{"compound": "an isolated pair of neutral V and Nb atoms", "system": "lowest electronic state found, classical scattering by the repulsive part of the potential, by centre-of-mass energy", "method": "scalar-relativistic ωB97M-V", "remark": "not checked against measurements", "σMT(E = 100 eV) [Å²]": 3.58, "σMT(E = 300 eV) [Å²]": 2.35, "σMT(E = 1000 eV) [Å²]": 1.33, "σMT(E = 3000 eV) [Å²]": 0.670}
{"compound": "an isolated pair of neutral Au atoms", "system": "lowest electronic state found, classical scattering by the repulsive part of the potential, by centre-of-mass energy", "method": "scalar-relativistic Hartree-Fock", "remark": "not checked against measurements", "σMT(E = 100 eV) [Å²]": 6.06, "σMT(E = 300 eV) [Å²]": 3.98, "σMT(E = 1000 eV) [Å²]": 2.34, "σMT(E = 3000 eV) [Å²]": 1.36}
{"compound": "isolated system of one neutral chromium atom and one neutral copper atom", "system": "lowest electronic state found, classical scattering, repulsive part of the potential, vs. center-of-mass energy", "method": "scalar-relativistic CCSD(T)", "remark": "not checked against measurements; less sure, as one determinant describes the pair poorly", "σMT(E = 100 eV) [Å²]": 3.26, "σMT(E = 300 eV) [Å²]": 1.97, "σMT(E = 1000 eV) [Å²]": 1.05, "σMT(E = 3000 eV) [Å²]": 0.552}
{"compound": "an isolated pair of neutral Zr and Pd atoms", "system": "lowest electronic state found, classical scattering by the repulsive part of the potential, by centre-of-mass energy", "method": "scalar-relativistic Hartree-Fock", "remark": "not checked against measurements", "σMT(E = 100 eV) [Å²]": 4.60, "σMT(E = 300 eV) [Å²]": 3.03, "σMT(E = 1000 eV) [Å²]": 1.77, "σMT(E = 3000 eV) [Å²]": 0.943}
{"compound": "an isolated pair of neutral Zn and Nb atoms", "system": "lowest electronic state found, classical scattering by the repulsive part of the potential, by centre-of-mass energy", "method": "scalar-relativistic MP2", "remark": "not checked against measurements; less sure, as one determinant describes the pair poorly", "σMT(E = 100 eV) [Å²]": 4.09}
{"compound": "isolated system of one neutral magnesium atom and one neutral lutetium atom", "system": "lowest electronic state found, classical scattering, repulsive part of the potential, vs. center-of-mass energy", "method": "scalar-relativistic CCSD(T)", "remark": "not checked against measurements", "σMT(E = 100 eV) [Å²]": 3.84, "σMT(E = 300 eV) [Å²]": 2.19, "σMT(E = 1000 eV) [Å²]": 1.11, "σMT(E = 3000 eV) [Å²]": 0.560}
{"compound": "an isolated pair of neutral Ga and Nb atoms", "system": "lowest electronic state found, classical scattering by the repulsive part of the potential, by centre-of-mass energy", "method": "scalar-relativistic Hartree-Fock", "remark": "not checked against measurements", "σMT(E = 100 eV) [Å²]": 4.37, "σMT(E = 300 eV) [Å²]": 2.64, "σMT(E = 1000 eV) [Å²]": 1.43, "σMT(E = 3000 eV) [Å²]": 0.769}
{"compound": "isolated system of one neutral silicon atom and one neutral arsenic atom", "system": "lowest electronic state found, classical scattering, repulsive part of the potential, vs. center-of-mass energy", "method": "scalar-relativistic LDA", "remark": "not checked against measurements", "σMT(E = 100 eV) [Å²]": 3.25, "σMT(E = 300 eV) [Å²]": 1.88, "σMT(E = 1000 eV) [Å²]": 0.960, "σMT(E = 3000 eV) [Å²]": 0.445}